1. TiHf2NbO8 [P1], neutral O vacancy (site 3 of 4), 36-atom cell, from the pure elements: HSE06 (remark: doubtful: it includes the strain energy of another functional's geometry) E_form 5.93 eV
2. Y4CS3 [I4/mmm, #139], I(S) (site 1 of 2), 1 in every 12 substituted: WC density of states within about 0.4 eV of the Fermi energy 0.326 states/eV per atom
3. AgNCO [P21/m, #11], two-dimensional (2D) nanosheet, 2-layer: GAM ionization potential 7.45 eV
4. Al2GaIn3Sb6 [P2, #3], Tl(Al), 1 in every 4 substituted: r2SCAN theoretical widest DOS gap near the Fermi level E_F 0.267 eV, theoretical ε(lowest unoccupied) − ε(highest occupied) 0.267 eV
5. Mg14YSn [P-6m2], neutral Sn-on-Mg antisite (next to 12 Mg), 32-atom cell: HSE06 density of states within about 0.4 eV of the Fermi energy 0.428 states/eV per atom
6. ZnBeS2 [Pmn21, #31], (010)-oriented surface, thickness t = 7.2 Å: r2SCAN ionization potential 6.24 eV
7. As10Te3 [R-3m, #166], neutral V(As) (site 1 of 5), 52-atom supercell: rVV10 density of states within about 0.4 eV of the Fermi energy 0.251 states/eV per atom
8. Ga3Fe [P42/mnm, #136], Zr(Ga) (2-fold site), 1 in every 24 substituted: r2SCAN+rVV10 (remark: doubtful) substitution energy E_sub 0.31 eV
9. Mn2TaS6 [C2/m, #12]: r2SCAN (remark: doubtful: the k-mesh, or the interpolation on it, may be too coarse) magnetic moment 0.65 μB/atom
10. Al3CuNi [R3m, #160]: HSE06 theoretical band gap 0.00 eV
11. Sc3GeS2 [P-3m1, #164], (11-20)-oriented surface, thickness t = 7.4 Å: LDA (remark: doubtful: it includes the strain energy of another functional's geometry) surface energy 1.46 J/m^2
12. Ni3PtCo3 [P63/m, #176], (0001)-oriented surface, thickness t = 8.2 Å: PBEsol magnetic moment 1.11 μB/atom
13. Cd3Mg3S5Se [Pm, #6], Bi(Mg) (site 3 of 3), 1 in every 6 substituted: r2SCAN+rVV10 substitution energy E_sub 4.33 eV
14. Pd3CaBa2O6 [Fmmm, #69], Cu(Pd) (site 2 of 2), 1 in every 6 substituted: GW (G₀W₀@r2SCAN) theoretical widest DOS gap near the Fermi level E_F 2.666 eV, theoretical ε(lowest unoccupied) − ε(highest occupied) 2.666 eV
15. ordered In0.75Ga0.25Te0.25Se0.25S0.5 [Pm, #6]: LDA volume 23.9 Å3/atom
16. Co6IrTa [P4/mmm, #123], neutral V(Co) (next to 8 Co and 4 Ir), 32-atom supercell: PBEsol density of states within about 0.4 eV of the Fermi energy 1.410 states/eV per atom, spin polarization around the Fermi energy -0.81 %, total spin moment per cell 13.58 Bohr magnetons, maximum local spin moment 0.800 Bohr magnetons
17. MgAuZn2 [I-4m2], (100) surface, 8.1 Å film: r2SCAN+SOC (remark: doubtful) density of states within about 0.2 eV of the Fermi energy 0.280 states/eV per atom
18. Ta2Si [Pnma, #62], (100)-oriented surface, thickness t = 10.1 Å: HSE06 work function Φ 3.71 eV
19. Co5B2Si [Fmmm], Pt substituting for Co (3-fold site), 1 in 20: HSE06 (remark: doubtful: the cells may be in different spin or electronic states, so their differences needn't come from the stated change) substitution energy E_sub -0.71 eV
20. AlNi2Ta [Fm-3m, #225], (110)-oriented surface, thickness t = 10.5 Å: HSEsol+SOC density of states within about 0.2 eV of the Fermi energy 0.348 states/eV per atom
21. Y6Si2SbTe3 [P-1, #2], Ge(Si), 1 in every 6 substituted: HSE06 (remark: doubtful: it includes the strain energy of another functional's geometry) substitution energy E_sub -0.39 eV
22. ordered Mg0.5Zn0.5S0.75Se0.25 [R3m, #160], Cd(Zn) (next to 4 S), 1 in every 8 substituted: HSE06 (remark: doubtful: it includes the strain energy of another functional's geometry) substitution energy E_sub 0.33 eV
23. Pd3AgZn [C2/m]: OFR2 density of states within about 0.4 eV of the Fermi energy 0.466 states/eV per atom
24. Si [C2/m]: HSE06 theoretical band gap 1.16 eV [measured: Si (cubic, Fd-3m): band gap 1.11 eV]
25. Hf5NbRh4 [P4/mmm], (110) surface, 7.0 Å film: vdW-DF2 (remark: doubtful: it includes the strain energy of another functional's geometry) surface energy 1.45 J/m^2
26. SrPtGa [P-6m2], neutral N interstitial, 24-atom cell: PBEsol density of states within about 0.4 eV of the Fermi energy 0.492 states/eV per atom
27. Ni6Co8AlRu [I4/mmm]: PBEsol Ni3Co4Al–Ni3Co4Ru mixing energy (P4/mmm endmembers as reference) -9.450 meV/atom
28. Sn6Nb6Sr [P6/mmm, #191], neutral Sr(Sn) (site 3 of 3), 26-atom supercell: r2SCAN density of states within about 0.4 eV of the Fermi energy 0.530 states/eV per atom
29. HfVO4 [P2/c], (010) surface, 10.2 Å film: r2SCAN maximum local spin moment 0.881 Bohr magnetons
30. FeRhPdZn [F-43m], neutral Rh vacancy, 32-atom cell, from the pure elements: PBEsol E_form 1.51 eV
31. Al5Ni2Co2Ru [Amm2, #38], (010)-oriented surface, thickness t = 8.0 Å: vdW-DF2 density of states within about 0.2 eV of the Fermi energy 0.642 states/eV per atom, spin polarization around the Fermi energy 0.29 %, maximum local spin moment 0.076 Bohr magnetons
32. Y2La2Ge2O [I4/mmm, #139]: HSE06 theoretical band gap 0.00 eV